Crystal & System & Functional & Closest Cu-N separation between the central atom and its ligands [Å] & Maximum centre–ligand Cu–N bond distance [Å] & Cu-O bond distance, center to ligand [Å] & Intrinsic atomic orbital partial charge on the central copper [e] & net atomic charge of the central copper atom by Bader partitioning [e] \\
\hline
gaseous Cu(nacnac)(thf) & nacnac: N,N'-dimethyl-2,4-pentanediiminato, thf: tetrahydrofuran & PBE0-D3(BJ) & 1.884 & 1.910 & 2.113 & 0.66 & 0.61 \\